First-principles data

formula & symmetry & system & method & remark & result \\
\hline
gas-phase protolysis Al(CH3CH(CH3)O)(CH3)2 + HI → Al(CH3)2I + CH3CH(CH3)OH & - & - & CCSD(T)//ωB97X-D3(BJ) & - & ΔH of reaction at 298 K -14.2 kJ/mol \\
Ni & Fm-3m, #225 & substitutional Zn on the Ni site at the 1/2⟨110⟩ edge dislocation, Burgers vector 1/2⟨110⟩, line along ⟨112⟩, glide plane (111), one defect per 8.7 Å of line & RPBE & - & nearest-neighbor distance of Zn at the dislocation core 2.46 Å; Löwdin Q(Zn), core site 0.88 e; Hirshfeld magnetic moment of Zn at the dislocation core 0.05 μ_B; distance from the dislocation core center to the most stable site 3.0 Å; excess Voronoi cell volume at its preferred segregation site in the solute-free core 6.4 % \\
non-crystalline Al2O3 with 7.2 OH groups per square nanometre and Ru(EtCp) grafted onto O by reaction of 1,1′-diethylruthenocene with a surface O-H group (EtCpH eliminated) & - & H2 adsorbed, 1.11 nm² cell & optB88-vdW//r²SCAN+rVV10 & not checked against measurements; one patch of a glass that a learned potential made; the adsorbed molecule has a nearly broken bond; the slab has a lower form & E_ads of the molecule (negative = bound) -0.11 eV \\
InGaZnO4 in the amorphous phase & - & O atom (bonded to 2 In, 1 Ga and 1 Zn; 3.23 Å from the defect) at an O vacancy holding two H (charge 0; as two H on metals; the missing O was bonded to 1 Ga and 2 Zn; nearest metals Zn at 1.5 Å, Zn at 2.7 Å, Zn at 2.8 Å, Zn at 3.5 Å and Ga at 3.5 Å) & HSE06 on r²SCAN geometries & such values missed their lab check; a learned potential made the glass; the structure isn't a minimum in HSE06; includes a lasting rearrangement of the glass & oxygen-17 quadrupolar coupling C_Q -1.67 MHz \\
clean (001)-oriented C54 TiSi2 surface & - & C atom (in C3H9Pt; bonded to 3 H and Pt, and to Ti of the surface; one of 2 alike) of reacted Pt(MeCp)Me3 (split into C3H9Pt (on Si and Ti) and C6H7 (on Ti)), coverage 0.64 per nm² & r²SCAN on r²SCAN+rVV10 geometries & the thin slab distorts; the surface is metastable, as it has a lower form; other products may be lower & ground-state partial charge on C from Bader analysis -0.34 e; Bader atomic charge q(C) in the core-hole final state, hole charge counted -1.13 e; increase in the adsorbate's Bader electron population with the core hole (an overestimate of the charge transfer) 0.60; max–min spread in initial-state C 1s chemical shifts among like atoms 0.17 eV \\
*SiCl2 → *SiCl + *Cl over Mo(111) & - & - & harmonic transition-state theory on optB88-vdW//rev-vdW-DF2 & the same calculation in rev-vdW-DF2 missed its lab check on barriers; further bonds break past the saddle & log10 of the forward rate constant in s⁻¹ at 200 °C 12.2; log10 of the forward rate constant in s⁻¹ at 300 °C 12.3; log10 of the forward rate constant in s⁻¹ at 400 °C 12.4; log10 of the reverse rate coefficient in s⁻¹ per surface site at 300 °C, for unit coverages of the reacting species 1.6; log10 of the reaction probability per gas-surface collision at 300 °C 0.0 \\
clean NiAl(110) & - & intact adsorbed Mo(CO)6, coverage 1.08 per nm² & r²SCAN on r²SCAN+rVV10 geometries & at best metastable, as a reacted form is lower & Φ (with adsorbate) 4.82 eV \\
N at the Rh(111)/N-terminated TiN(111) coincidence interface & - & most stable site, one solute atom per 1.00 nm², matched at 16:13 surface cells, rotated by 13.9°, TiN strained by -0.4% and -0.4% & DFT (r2SCAN) & an idealized interface, with no sites tried inside the TiN & closest N-Rh separation at the solute atom 1.95 Å; QTAIM charge of the N solute -0.85 e; V_Voronoi of the N solute 10.5 Å³ \\